| formula | space group | method | remark | net magnetic moment μ [μB/atom] |
|---|---|---|---|---|
| orthorhombic AlMn3V2 | Cmmm, No. 65 | r2SCAN | - | 0.7 |
| tetragonal Ag4Cu5 | I4/mmm, No. 139 | r2SCAN | - | 0.0 |
| CsInI2 | P21/c | r2SCAN+rVV10 | - | 0.0 |
| monoclinic Bi2Ba2O2Te3 | C2/m, No. 12 | r2SCANh | - | 0.0 |
| orthorhombic LaOSe | Cmce, No. 64 | HSE06+D3 | - | 0.0 |
| pyrochlore yttrium hafnate | - | r2SCAN | - | 0.0 |
| rhombohedral Al3O7P | R3m, No. 160 | r2SCAN | - | 0.0 |
| orthorhombic FeZr3N | Cmcm, No. 63 | r2SCAN | - | 0.0 |
| Ru3Rh7 | C2/m | r2SCAN | - | 0.0 |
| hexagonal CoSc6Te2 | P-62m, No. 189 | r2SCAN | - | 0.0 |
| tetragonal GaCu3S4 | I-42m, No. 121 | HSE06 | - | 0.2 |
| orthorhombic CdPd3Sr3 | Cmcm, No. 63 | r2SCAN | - | 0.0 |
| monoclinic LaCN2Cl | P2_1/m, No. 11 | r2SCANh | - | 0.0 |
| orthorhombic V4O9 | Pnma, No. 62 | r2SCAN | - | 0.2 |
| Sc2Se2S | C2/m | HSE06 | - | 0.0 |
| Ca4Nb2O9 | P-3c1 | HSE06 | - | 0.0 |
| zinc blende magnesium selenide | F-43m, No. 216 | r2SCANh | - | 0.0 |
| LiGaGe-type LiBeSb | P63mc | HSE06+D3 | - | 0.0 |
| orthorhombic Au2GeO3 | P2_12_12_1, No. 19 | HSE06 | - | 0.0 |
| triclinic Mo2La3O10 | P1, No. 1 | r2SCAN+U | the magnetic order is undecided | 0.1 |
| defect chalcopyrite HgIn2Te4 | I-4 | r2SCAN | - | 0.0 |
| B2 CuPd | Pm-3m, No. 221 | r2SCAN | - | 0.0 |
| tetragonal CuSrSF | P4/nmm, No. 129 | rev-vdW-DF2 | - | 0.0 |
| orthorhombic PdK2As2 | Cmcm, No. 63 | r2SCAN | - | 0.0 |
| Ruddlesden–Popper Al2Nd2SrO7 | - | r2SCAN+rVV10 | 4f moments left out | 0.0 |
| hexagonal Ta3TiB8 | P6/mmm, No. 191 | r2SCAN | - | 0.0 |
| cubic magnesium orthogermanate | Fd-3m, No. 227 | r2SCAN0 | - | 0.0 |
| orthorhombic Ho3P2S | Immm, No. 71 | r2SCAN | 4f moments left out | 0.0 |
| cubic W3V | Fm-3m, No. 225 | r2SCAN | - | 0.0 |
| monoclinic BiPd4Li | C2/m, No. 12 | r2SCAN | - | 0.0 |
| tetragonal FeCu3S4 | I-42m, No. 121 | r2SCAN | - | 0.4 |
| Li5NiMn2O8 | C2/m | r2SCAN+U | the magnetic order is undecided | 0.4 |